One Xe atom in low-density amorphous form of SiO2 (closest guest–host pair Xe···O at 2.98 Å, in one cell's bottleneck, bounded by a ring of 9 Si plus 9 O and centred 2.56 Å from the nearest atom of the glass without the guest) was studied in transition-state theory on r2SCAN+rVV10 (remark: not checked against measurements; the glass is a bond-switching model; may hold only below about 10^4 Pa; uncertain by an order of magnitude or more; a real film may be far more permeable), where its base-10 logarithm of the gas permeability of that cell in mol/(m·s·Pa) at 25 °C in the dilute limit equals -21.7.